{"compound": "Rb₂AsSe₂", "space_group": "C2/m", "method": "HSE06+D3", "theoretical band gap [eV]": 2.0}
{"compound": "NiBa₆Ge₁₄Si₉O₅₄", "space_group": "P3", "method": "HSE", "theoretical band gap with SOC [eV]": 3.24}
{"compound": "Ga₂NH₂F₅", "space_group": "C2", "method": "r²SCAN", "EST (hole) [eV]": 1.33, "hole polaron level above the VBM [eV]": 3.67}
{"compound": "WTi₃C₄", "space_group": "P6₃/mmc", "system": "start: r²SCAN", "method": "G0W0@r2SCAN", "G_0W_0(r²SCAN) QP spectral weight Z at the Fermi energy": 0.73, "reduction in band dispersion at EF by G₀W₀ corrections to r²SCAN [%]": -16, "r2SCAN+G0W0 occupied QP bandwidth [eV]": 7.63}
{"compound": "ZnPbK₂O₄", "space_group": "Pc", "method": "r²SCAN", "enthalpy of formation [eV atom⁻¹]": -1.4}
{"compound": "Al₃BeCuNa₂Si₂", "space_group": "Imm2", "method": "r²SCAN", "compression modulus [GPa]": 54}
{"compound": "YZnAsS", "space_group": "R3m", "method": "HSE06+D3", "enthalpy of formation [eV atom⁻¹]": -1.3}
{"compound": "ZrSrBaO₄", "space_group": "P-42₁m", "method": "r²SCAN", "cell volume per atom [Å3/atom]": 16}